{"formula": "Fe3Si", "sg": "Fm-3m, cubic", "case": "-1.5% [111] uniaxial strain", "xc": "GGA-PBEsol", "magnetic moment [μ_B/atom]": 1.16, "measured": "unstrained Fe3Si (D0_3 (AlFe3 type), Fm-3m): saturation moment per atom = 1.21 μB (6.5 K)"}
{"formula": "CoPt5", "sg": "P4/mmm, tetragonal", "case": "fixed CoAu5 cell", "xc": "GGA-PBEsol", "magnetic moment [μ_B/atom]": 0.55}
{"formula": "CaNiO2", "sg": "P4/mmm", "xc": "TPSS", "magnetic moment [μ_B/atom]": 0.13}
{"formula": "URhSn5", "sg": "P4/mmm", "xc": "PBEsol+SOC", "magnetic moment [μ_B/atom]": 0.26}
{"formula": "FeRh3Al2", "sg": "P4/mmm, tetragonal", "case": "biaxial ε∥ = -2.4%, (001) plane", "xc": "EV93", "magnetic moment [μ_B/atom]": 0.67}
{"formula": "CaFeSb2", "sg": "P4/nmm, tetragonal", "case": "at a pressure of 3 GPa", "xc": "LDA", "magnetic moment [μ_B/atom]": 0.00}
{"formula": "KGdRu2O6", "sg": "P4/mmm, tetragonal", "case": "fixed KLaRu2O6 cell", "xc": "GGA-PBEsol", "remark": "doubtful", "magnetic moment [μ_B/atom]": 0.79}
{"formula": "NbMnGaC", "sg": "P-6m2, hexagonal", "xc": "GGA-PBEsol", "magnetic moment [μ_B/atom]": 0.24}
{"formula": "La2FeGe4", "sg": "Amm2", "xc": "r²SCAN", "magnetic moment [μ_B/atom]": 0.38}
{"formula": "WTaCo8Al2", "sg": "P3m1, trigonal", "xc": "LDA", "magnetic moment [μ_B/atom]": 0.15}
{"formula": "Fe2Pt7", "sg": "P-31m", "xc": "GGA-PBEsol", "magnetic moment [μ_B/atom]": 0.92}
{"formula": "K2MnCl4Br2", "sg": "I4/mmm, tetragonal", "xc": "DD-r2SCANH", "magnetic moment [μ_B/atom]": 0.33}
{"formula": "RuCo2NiAl2", "sg": "P3m1, trigonal", "case": "at a pressure of 7.5 GPa", "xc": "HSE", "magnetic moment [μ_B/atom]": 0.50}
{"formula": "CoNiCu3", "sg": "Imm2, orthorhombic", "case": "[001], [010] shear strain component = +5.4%", "xc": "SOGGA", "magnetic moment [μ_B/atom]": 0.39}
{"formula": "UAuAs2", "sg": "P4/nmm, tetragonal", "xc": "GGA-PBEsol", "magnetic moment [μ_B/atom]": 0.52}
{"formula": "U2Ni2In", "sg": "P4/mbm, tetragonal", "case": "biaxial ε∥ = +2.4%, (001) plane", "xc": "HSE", "magnetic moment [μ_B/atom]": 0.86}